DFT results

Formula & Space group & Functional & Net moment [μB/atom] \\
\hline
MnSnTaS6 & P3m1 & HSE & 0.34 \\
In2Sc5TiAg4 & I4/mmm & GGA-PBEsol & 0.15 \\